DFT results

At the collision-limit rate theory on CCSD(T)//ωB97X-D3(BJ) level, ScCl3 + SiCl2 → Sc(SiCl3)Cl2 (insertion, gas phase) (remark: the same calculation in ωB97M-V missed its lab check on rates; no saddle was found, and the real rate may be far lower; may be far slower at low pressure) shows a log10 of an upper bound on the rate constant in cm³ molecule⁻¹ s⁻¹ (100 °C, high-pressure limit) of -9.5, a log10 of an upper bound on the rate constant in cm³ molecule⁻¹ s⁻¹ (200 °C, high-pressure limit) of -9.5, a log10 of an upper bound on the rate constant in cm³ molecule⁻¹ s⁻¹ (300 °C, high-pressure limit) of -9.5 and a log10 of an upper bound on the rate constant in cm³ molecule⁻¹ s⁻¹ (400 °C, high-pressure limit) of -9.4.

At the collision theory for hard spheres 5 Å across level, the gas-phase ligand exchange TaI5 + Zn(C2H5)2 → Ta(C2H5)I4 + Zn(C2H5)I (remark: not checked against measurements; no saddle was found, and the real rate may be far lower) shows a log10 of an upper bound on the rate constant in cm³ molecule⁻¹ s⁻¹ (100 °C, high-pressure limit) of -9.7, a log10 of an upper bound on the rate constant in cm³ molecule⁻¹ s⁻¹ (200 °C, high-pressure limit) of -9.6, a log10 of an upper bound on the rate constant in cm³ molecule⁻¹ s⁻¹ (300 °C, high-pressure limit) of -9.6 and a log10 of an upper bound on the rate constant in cm³ molecule⁻¹ s⁻¹ (400 °C, high-pressure limit) of -9.5.

At the collision-limit rate theory on CCSD(T)//ωB97X-D3(BJ) level, the homogeneous gas reaction in which TiF4 and Al(CH3)2Cl swap ligands to yield TiClF3 and Al(CH3)2F (remark: not checked against measurements; no saddle was found, and the real rate may be far lower) shows a log10 of an upper bound on the rate constant in cm³ molecule⁻¹ s⁻¹ (100 °C, high-pressure limit) of -9.6, a log10 of an upper bound on the rate constant in cm³ molecule⁻¹ s⁻¹ (200 °C, high-pressure limit) of -9.5, a log10 of an upper bound on the rate constant in cm³ molecule⁻¹ s⁻¹ (300 °C, high-pressure limit) of -9.5 and a log10 of an upper bound on the rate constant in cm³ molecule⁻¹ s⁻¹ (400 °C, high-pressure limit) of -9.4.

According to collision theory for hard spheres 5 Å across, the gas-phase ligand exchange Cu(Me-amd) + SiH2Cl2 → CuCl + SiH2ClN(C(CH3)(NCH3))(CH3) (Me-amd: N,N'-dimethylacetamidinate) (remark: not checked against measurements; no saddle was found, and the real rate may be far lower; the pair may be trapped as a complex) has a log10 of an upper bound on the rate constant in cm³ molecule⁻¹ s⁻¹ (100 °C, high-pressure limit) of -9.5, a log10 of an upper bound on the rate constant in cm³ molecule⁻¹ s⁻¹ (200 °C, high-pressure limit) of -9.5, a log10 of an upper bound on the rate constant in cm³ molecule⁻¹ s⁻¹ (300 °C, high-pressure limit) of -9.5 and a log10 of an upper bound on the rate constant in cm³ molecule⁻¹ s⁻¹ (400 °C, high-pressure limit) of -9.4.

According to collision theory for hard spheres 5 Å across, the homogeneous gas reaction in which Zn(C2H5)2 and AlI3 swap ligands to yield Zn(C2H5)I and Al(C2H5)I2 (remark: not checked against measurements; no saddle was found, and the real rate may be far lower) has a log10 of an upper bound on the rate constant in cm³ molecule⁻¹ s⁻¹ (100 °C, high-pressure limit) of -9.6, a log10 of an upper bound on the rate constant in cm³ molecule⁻¹ s⁻¹ (200 °C, high-pressure limit) of -9.6, a log10 of an upper bound on the rate constant in cm³ molecule⁻¹ s⁻¹ (300 °C, high-pressure limit) of -9.6 and a log10 of an upper bound on the rate constant in cm³ molecule⁻¹ s⁻¹ (400 °C, high-pressure limit) of -9.5.

According to collision-limit rate theory on r2SCAN-D4//ωB97X-D3(BJ), the gas-phase oxidative addition CoCp(CO) + SiH2Cl2 → Co(SiH2Cl)CpCl(CO) (remark: the same calculation in ωB97M-V missed its lab check on rates; no saddle was found, and the real rate may be far lower; needs a change of spin, so may be far slower; may be far slower at low pressure) has a log10 of an upper bound on the rate constant in cm³ molecule⁻¹ s⁻¹ (100 °C, singlet path, high-pressure limit) of -9.5, a log10 of an upper bound on the rate constant in cm³ molecule⁻¹ s⁻¹ (200 °C, singlet path, high-pressure limit) of -9.5, a log10 of an upper bound on the rate constant in cm³ molecule⁻¹ s⁻¹ (300 °C, singlet path, high-pressure limit) of -9.6 and a log10 of an upper bound on the rate constant in cm³ molecule⁻¹ s⁻¹ (400 °C, singlet path, high-pressure limit) of -10.0.

At the collision-limit rate theory on PW6B95-D3(BJ)//ωB97X-D3(BJ) level, the gas-phase ligand exchange CoCp2 + AlH3 → CoHCp + AlH2Cp (remark: not checked against measurements; no saddle was found, and the real rate may be far lower; needs a change of spin, so may be far slower) shows a log10 of an upper bound on the rate constant in cm³ molecule⁻¹ s⁻¹ (100 °C, quartet path, high-pressure limit) of -16.8, a log10 of an upper bound on the rate constant in cm³ molecule⁻¹ s⁻¹ (200 °C, quartet path, high-pressure limit) of -14.5, a log10 of an upper bound on the rate constant in cm³ molecule⁻¹ s⁻¹ (300 °C, quartet path, high-pressure limit) of -13.0 and a log10 of an upper bound on the rate constant in cm³ molecule⁻¹ s⁻¹ (400 °C, quartet path, high-pressure limit) of -11.9.

According to collision-limit rate theory on ωB97M-V//ωB97X-D3(BJ), CuI + CH3OH → Cu(CH3O) + HI (gas-phase protonolysis) (remark: this method missed its lab check on rates; no saddle was found, and the real rate may be far lower) has a log10 of an upper bound on the rate constant in cm³ molecule⁻¹ s⁻¹ (100 °C, high-pressure limit) of -33.6, a log10 of an upper bound on the rate constant in cm³ molecule⁻¹ s⁻¹ (200 °C, high-pressure limit) of -28.5, a log10 of an upper bound on the rate constant in cm³ molecule⁻¹ s⁻¹ (300 °C, high-pressure limit) of -25.1 and a log10 of an upper bound on the rate constant in cm³ molecule⁻¹ s⁻¹ (400 °C, high-pressure limit) of -22.8.

According to collision theory for hard spheres 5 Å across, the gas-phase reaction WCl5 + SiH3OSiOSiH3 → W(SiCl(OSiH3)2)Cl4 (second reactant: a molecular model of a twofold Si, which is a silylene; surface modeled: silica) (remark: not checked against measurements; no saddle was found, and the real rate may be far lower) has a log10 of an upper bound on the rate constant in cm³ molecule⁻¹ s⁻¹ (100 °C, high-pressure limit) of -9.6, a log10 of an upper bound on the rate constant in cm³ molecule⁻¹ s⁻¹ (200 °C, high-pressure limit) of -9.6, a log10 of an upper bound on the rate constant in cm³ molecule⁻¹ s⁻¹ (300 °C, high-pressure limit) of -9.5 and a log10 of an upper bound on the rate constant in cm³ molecule⁻¹ s⁻¹ (400 °C, high-pressure limit) of -9.5.

At the collision-limit rate theory on ωB97M-V//ωB97X-D3(BJ) level, the homogeneous gas reaction in which HfI4 and AlCl3 swap ligands to yield HfClI3 and AlCl2I (remark: not checked against measurements; no saddle was found, and the real rate may be far lower) shows a log10 of an upper bound on the rate constant in cm³ molecule⁻¹ s⁻¹ (100 °C, high-pressure limit) of -9.7, a log10 of an upper bound on the rate constant in cm³ molecule⁻¹ s⁻¹ (200 °C, high-pressure limit) of -9.6, a log10 of an upper bound on the rate constant in cm³ molecule⁻¹ s⁻¹ (300 °C, high-pressure limit) of -9.6 and a log10 of an upper bound on the rate constant in cm³ molecule⁻¹ s⁻¹ (400 °C, high-pressure limit) of -9.6.

At the collision-limit rate theory on r2SCAN-D4//ωB97X-D3(BJ) level, the homogeneous gas reaction in which AlF3 and Al(CH3)2Cl swap ligands to yield AlClF2 and Al(CH3)2F (remark: not checked against measurements; no saddle was found, and the real rate may be far lower; the pair may be trapped as a complex) shows a log10 of an upper bound on the rate constant in cm³ molecule⁻¹ s⁻¹ (100 °C, high-pressure limit) of -9.5, a log10 of an upper bound on the rate constant in cm³ molecule⁻¹ s⁻¹ (200 °C, high-pressure limit) of -9.5, a log10 of an upper bound on the rate constant in cm³ molecule⁻¹ s⁻¹ (300 °C, high-pressure limit) of -9.5 and a log10 of an upper bound on the rate constant in cm³ molecule⁻¹ s⁻¹ (400 °C, high-pressure limit) of -9.4.

At the collision-limit rate theory on PW6B95-D3(BJ)//ωB97X-D3(BJ) level, the gas-phase ligand exchange CuCl + Al(N(CH3)2)3 → Cu(N(CH3)2) + Al(N(CH3)2)2Cl (remark: not checked against measurements; no saddle was found, and the real rate may be far lower; the pair may be trapped as a complex) shows a log10 of an upper bound on the rate constant in cm³ molecule⁻¹ s⁻¹ (100 °C, high-pressure limit) of -17.0, a log10 of an upper bound on the rate constant in cm³ molecule⁻¹ s⁻¹ (200 °C, high-pressure limit) of -14.9, a log10 of an upper bound on the rate constant in cm³ molecule⁻¹ s⁻¹ (300 °C, high-pressure limit) of -13.6 and a log10 of an upper bound on the rate constant in cm³ molecule⁻¹ s⁻¹ (400 °C, high-pressure limit) of -12.6.

At the collision-limit rate theory on PW6B95-D3(BJ)//ωB97X-D3(BJ) level, the gas-phase ligand exchange Zn(CH3)2 + AlH3 → ZnH(CH3) + AlH2(CH3) (remark: not checked against measurements; no saddle was found, and the real rate may be far lower) shows a log10 of an upper bound on the rate constant in cm³ molecule⁻¹ s⁻¹ (100 °C, high-pressure limit) of -9.3, a log10 of an upper bound on the rate constant in cm³ molecule⁻¹ s⁻¹ (200 °C, high-pressure limit) of -9.3, a log10 of an upper bound on the rate constant in cm³ molecule⁻¹ s⁻¹ (300 °C, high-pressure limit) of -9.2 and a log10 of an upper bound on the rate constant in cm³ molecule⁻¹ s⁻¹ (400 °C, high-pressure limit) of -9.2.

According to collision-limit rate theory on PW6B95-D3(BJ)//ωB97X-D3(BJ), the protolysis reaction AlCl3(g) + CH3CH(CH3)OH(g) → Al(CH3CH(CH3)O)Cl2(g) + HCl(g) (remark: the same calculation in ωB97M-V missed its lab check on rates; no saddle was found, and the real rate may be far lower; the pair may be trapped as a complex) has a log10 of an upper bound on the rate constant in cm³ molecule⁻¹ s⁻¹ (100 °C, high-pressure limit) of -12.5, a log10 of an upper bound on the rate constant in cm³ molecule⁻¹ s⁻¹ (200 °C, high-pressure limit) of -12.1, a log10 of an upper bound on the rate constant in cm³ molecule⁻¹ s⁻¹ (300 °C, high-pressure limit) of -11.9 and a log10 of an upper bound on the rate constant in cm³ molecule⁻¹ s⁻¹ (400 °C, high-pressure limit) of -11.8.

At the collision-limit rate theory on r2SCAN-D4//ωB97X-D3(BJ) level, the gas-phase ligand exchange Ir(CH2CHCH2)(CO)3 + AlCl3 → IrCl(CO)3 + Al(CH2CHCH2)Cl2 (remark: not checked against measurements; no saddle was found, and the real rate may be far lower; one step's saddle wasn't found in DFT) shows a log10 of an upper bound on the rate constant in cm³ molecule⁻¹ s⁻¹ (100 °C, high-pressure limit) of -19.4, a log10 of an upper bound on the rate constant in cm³ molecule⁻¹ s⁻¹ (200 °C, high-pressure limit) of -16.9, a log10 of an upper bound on the rate constant in cm³ molecule⁻¹ s⁻¹ (300 °C, high-pressure limit) of -15.3 and a log10 of an upper bound on the rate constant in cm³ molecule⁻¹ s⁻¹ (400 °C, high-pressure limit) of -14.2.

According to collision-limit rate theory on r2SCAN-D4//ωB97X-D3(BJ), AlF3 + N2H4 → Al(NH2NH)F2 + HF (gas-phase protonolysis) (remark: the same calculation in ωB97M-V missed its lab check on rates; no saddle was found, and the real rate may be far lower; the pair may be trapped as a complex) has a log10 of an upper bound on the rate constant in cm³ molecule⁻¹ s⁻¹ (100 °C, high-pressure limit) of -18.5, a log10 of an upper bound on the rate constant in cm³ molecule⁻¹ s⁻¹ (200 °C, high-pressure limit) of -16.6, a log10 of an upper bound on the rate constant in cm³ molecule⁻¹ s⁻¹ (300 °C, high-pressure limit) of -15.3 and a log10 of an upper bound on the rate constant in cm³ molecule⁻¹ s⁻¹ (400 °C, high-pressure limit) of -14.3.

At the collision-limit rate theory on ωB97M-V//ωB97X-D3(BJ) level, the gas-phase ligand exchange CoCp2 + AlCl3 → CoCpCl + AlCpCl2 (remark: not checked against measurements; no saddle was found, and the real rate may be far lower; needs a change of spin, so may be far slower) shows a log10 of an upper bound on the rate constant in cm³ molecule⁻¹ s⁻¹ (100 °C, quartet path, high-pressure limit) of -13.7, a log10 of an upper bound on the rate constant in cm³ molecule⁻¹ s⁻¹ (200 °C, quartet path, high-pressure limit) of -12.3, a log10 of an upper bound on the rate constant in cm³ molecule⁻¹ s⁻¹ (300 °C, quartet path, high-pressure limit) of -11.5 and a log10 of an upper bound on the rate constant in cm³ molecule⁻¹ s⁻¹ (400 °C, quartet path, high-pressure limit) of -10.9.

At the collision-limit rate theory on CCSD(T)//ωB97X-D3(BJ) level, the gas-phase allyl/hydride exchange Ni(C3H5)Cp + BH3 → Ni(H)Cp + BH2CH2CHCH2 (remark: not checked against measurements; no saddle was found, and the real rate may be far lower; a large T1 diagnostic; needs a change of spin, so may be far slower) shows a log10 of an upper bound on the rate constant in cm³ molecule⁻¹ s⁻¹ (100 °C, triplet path, high-pressure limit) of -27.1, a log10 of an upper bound on the rate constant in cm³ molecule⁻¹ s⁻¹ (200 °C, triplet path, high-pressure limit) of -22.6, a log10 of an upper bound on the rate constant in cm³ molecule⁻¹ s⁻¹ (300 °C, triplet path, high-pressure limit) of -19.7 and a log10 of an upper bound on the rate constant in cm³ molecule⁻¹ s⁻¹ (400 °C, triplet path, high-pressure limit) of -17.6.

At the collision theory for hard spheres 5 Å across level, the homogeneous gas reaction in which Ta(CH3O)5 and AlH3 swap ligands to yield TaH(CH3O)4 and AlH2(CH3O) (remark: not checked against measurements; no saddle was found, and the real rate may be far lower; the pair may be trapped as a complex) shows a log10 of an upper bound on the rate constant in cm³ molecule⁻¹ s⁻¹ (100 °C, high-pressure limit) of -9.4, a log10 of an upper bound on the rate constant in cm³ molecule⁻¹ s⁻¹ (200 °C, high-pressure limit) of -9.3, a log10 of an upper bound on the rate constant in cm³ molecule⁻¹ s⁻¹ (300 °C, high-pressure limit) of -9.3 and a log10 of an upper bound on the rate constant in cm³ molecule⁻¹ s⁻¹ (400 °C, high-pressure limit) of -9.3.

According to collision theory for hard spheres 5 Å across, the homogeneous gas reaction in which MoCl4 and AlI3 swap ligands to yield MoCl3I and AlClI2 (remark: not checked against measurements; no saddle was found, and the real rate may be far lower) has a log10 of an upper bound on the rate constant in cm³ molecule⁻¹ s⁻¹ (100 °C, high-pressure limit) of -9.7, a log10 of an upper bound on the rate constant in cm³ molecule⁻¹ s⁻¹ (200 °C, high-pressure limit) of -9.7, a log10 of an upper bound on the rate constant in cm³ molecule⁻¹ s⁻¹ (300 °C, high-pressure limit) of -9.7 and a log10 of an upper bound on the rate constant in cm³ molecule⁻¹ s⁻¹ (400 °C, high-pressure limit) of -9.6.

According to collision-limit rate theory on PW6B95-D3(BJ)//ωB97X-D3(BJ), the homogeneous gas reaction in which Al(CH3)2Cl and AlI3 swap ligands to yield Al(CH3)2I and AlClI2 (remark: not checked against measurements; no saddle was found, and the real rate may be far lower) has a log10 of an upper bound on the rate constant in cm³ molecule⁻¹ s⁻¹ (100 °C, high-pressure limit) of -10.0, a log10 of an upper bound on the rate constant in cm³ molecule⁻¹ s⁻¹ (200 °C, high-pressure limit) of -9.8, a log10 of an upper bound on the rate constant in cm³ molecule⁻¹ s⁻¹ (300 °C, high-pressure limit) of -9.7 and a log10 of an upper bound on the rate constant in cm³ molecule⁻¹ s⁻¹ (400 °C, high-pressure limit) of -9.7.

According to collision-limit rate theory on PW6B95-D3(BJ)//ωB97X-D3(BJ), the gas-phase ligand exchange CuI + BH3 → CuH + BH2I (remark: not checked against measurements; no saddle was found, and the real rate may be far lower; one step's saddle wasn't found in DFT) has a log10 of an upper bound on the rate constant in cm³ molecule⁻¹ s⁻¹ (100 °C, high-pressure limit) of -21.6, a log10 of an upper bound on the rate constant in cm³ molecule⁻¹ s⁻¹ (200 °C, high-pressure limit) of -18.9, a log10 of an upper bound on the rate constant in cm³ molecule⁻¹ s⁻¹ (300 °C, high-pressure limit) of -17.2 and a log10 of an upper bound on the rate constant in cm³ molecule⁻¹ s⁻¹ (400 °C, high-pressure limit) of -15.9.

According to collision-limit rate theory on PBE0-D3(BJ)//ωB97X-D3(BJ), the homogeneous gas reaction in which CuI and Al(CH3)3 swap ligands to yield Cu(CH3) and Al(CH3)2I (remark: not checked against measurements; no saddle was found, and the real rate may be far lower; the pair may be trapped as a complex) has a log10 of an upper bound on the rate constant in cm³ molecule⁻¹ s⁻¹ (100 °C, high-pressure limit) of -12.5, a log10 of an upper bound on the rate constant in cm³ molecule⁻¹ s⁻¹ (200 °C, high-pressure limit) of -11.7, a log10 of an upper bound on the rate constant in cm³ molecule⁻¹ s⁻¹ (300 °C, high-pressure limit) of -11.2 and a log10 of an upper bound on the rate constant in cm³ molecule⁻¹ s⁻¹ (400 °C, high-pressure limit) of -10.9.

At the collision theory for hard spheres 5 Å across level, the gas-phase oxidative addition RhCp(CO) + H2 → RhH2Cp(CO) (remark: not checked against measurements; no saddle was found, and the real rate may be far lower; may be far slower at low pressure) shows a log10 of an upper bound on the rate constant in cm³ molecule⁻¹ s⁻¹ (100 °C, high-pressure limit) of -8.8, a log10 of an upper bound on the rate constant in cm³ molecule⁻¹ s⁻¹ (200 °C, high-pressure limit) of -8.8, a log10 of an upper bound on the rate constant in cm³ molecule⁻¹ s⁻¹ (300 °C, high-pressure limit) of -8.7 and a log10 of an upper bound on the rate constant in cm³ molecule⁻¹ s⁻¹ (400 °C, high-pressure limit) of -8.7.